First-principles data

Calculations on MnFeCo$_{2}$ (space group Imm2) with PBEsol yield an a of 2.791 angstrom, a unit-cell edge length b of 3.958 angstrom, a c-axis lattice parameter of 8.015 angstrom, a density of 8.575 g/cm3, an average nearest-neighbor distance of 2.416 angstrom and a shortest Fe–X distance (X in the first shell) of 2.411 angstrom. Calculations on NaAgH$_{2}$O$_{2}$ (space group Pma2) with LDA (remark: doubtful: it includes the strain energy of another functional's geometry) yield a formation energy from the elements of -1.07 eV atom⁻¹. Calculations on zinc telluride (ZnTe) (space group P6$_{4}$22) with HSE06@PBE yield a calculated band gap E$_{g}$ of 0.98 eV. Experimentally, ZnTe (cubic, F-43m) has a band gap of 2.26 eV (300 K). With PBEsol, we obtain for CSi$_{3}$ (space group Pm) (remark: without LO-TO splitting) a maximum zone-center phonon frequency (no LO-TO splitting) of 764 cm^-1. Calculations on ScZnAlC$_{2}$ (space group P-4m2) (external pressure of 8 GPa) with HSE06 yield a calculated smallest valence-to-conduction band gap at the same k-point of 1.377 eV. Calculations on LiNb2AgO6 (space group R32) (+1% uniaxial strain along [0001]) with HSE06@PBE yield a calculated smallest valence-to-conduction band gap at the same k-point of 3.343 eV. With rigid-ion Morse (force field), we obtain for Ba2ZrSnO6 (space group Fm-3m) (at 8 GPa) a cell volume per atom of 13.8 Å³/atom. Calculations on B3 aluminium arsenide (shear strain of +1.5% between the [001] and [110] directions) with PET-OMat-S (machine-learned potential) yield a strain energy of 0.814 meV per atom and a shearing stress of 0.754 GPa.